Simulation summary

With HSE06 on r2SCAN geometries, we obtain for an O atom (bonded to 2 In, 1 Ga and 1 Zn at 1.87 to 2.41 Å) in reduced-density amorphous InGaZnO4 (ρ = 5.53 g cm⁻³) (defect-free, melt-quenched sample 4) (remark: such values missed their lab check; a learned potential made the glass) a NQCC C_Q for ¹⁷O of -2.39 MHz.